We ran DFT (LDA) on the (10-10) surface of SrMg2Ag2Sn2 (space group R-3m) (4.1 Å film) (remark: doubtful: it includes the strain energy of another functional's geometry) and found that its E<sub>surf</sub> is 1.04 J/m2. We ran DFT-r2SCAN on v<sub>Ni</sub><sup>0</sup> in cubic rubidium nickel fluoride (space group Pm-3m, no. 221) (30-atom supercell) (remark: doubtful: the moment doesn't fit the electron count, so bands are partly filled on this k-mesh) and found that its total spin magnetic moment of the cell is 1.576 μ_B and its largest local magnetic moment (spin contribution) is 1.880 μ_B. We ran PET-MAD-S 1.6 (machine-learned potential) on MgRh<sub>4</sub>Se<sub>8</sub> (space group F-43m, no. 216) and found that its lowest zone-centre optic mode frequency (negative when imaginary) is 70.22 cm^-1. When Cd<sub>2</sub>Hg<sub>2</sub>ZnSe<sub>2</sub>S<sub>3</sub> (space group Cm, no. 8) is calculated with DFT-PBEsol, the energy of mixing ΔE<sub>mix</sub> (reference states: Cd<sub>2</sub>Hg<sub>2</sub>ZnS<sub>5</sub> and Cd<sub>2</sub>Hg<sub>2</sub>ZnSe<sub>5</sub>, both in space group Cm) is -0.829 meV/atom. When HfSn<sub>3</sub>Te<sub>4</sub> (space group I4mm, no. 107) is calculated with rVV10, the formation enthalpy is -0.17 eV atom⁻¹. We ran DFT-PBEsol on DyNi2P2(100) surface (space group I4/mmm) (3.8 Å thick film) and found that its spin polarization near E<sub>F</sub> is -74.49 % and its largest local magnetic moment (spin contribution) is 4.494 μ_B. When Y<sub>2</sub>CI<sub>2</sub> (space group R-3m, no. 166) is calculated with DFT (LDA), the computed maximum gap around the Fermi energy is 0.393 eV and the computed energy gap between occupied and unoccupied states is 0.393 eV. When the (0 1 0) facet of VMo<sub>3</sub> (space group Immm, no. 71) (t<sub>film</sub> = 8.7 Å) is calculated with HSE12s, the computed electronic band gap is 0.00 eV. When the (10-10) facet of KRhTe<sub>2</sub> (space group P-3m1, no. 164) (t<sub>film</sub> = 17.7 Å) is calculated with r2SCAN+D3(BJ), the E<sub>surf</sub> is 0.59 J/m2. When v<sub>Mo</sub><sup>0</sup> in rubidium indium molybdate (space group P-3m1, no. 164) (36-atom supercell) is calculated with DFT-r2SCAN, the total spin magnetic moment of the cell is 6 μ_B and the largest local magnetic moment (spin contribution) is 1.788 μ_B. When FeNi<sub>5</sub>Pt<sub>8</sub>In<sub>2</sub> (space group Fmmm, no. 69) is calculated with r2SCAN+rVV10 (remark: doubtful: it includes the strain energy of another functional's geometry), the formation enthalpy is -0.28 eV atom⁻¹. When the (0 0 1) facet of Mg<sub>3</sub>PdZn (space group C2/m, no. 12) (t<sub>film</sub> = 11.3 Å) is calculated with DFT-HSE06 (remark: doubtful: it includes the strain energy of another functional's geometry), the E<sub>surf</sub> is 1.12 J/m2.